Computed values

ZrPtGa2 in Cmcm, orthorhombic was studied in r²SCAN, where its average volume per atom equals 16.8 A^3/atom.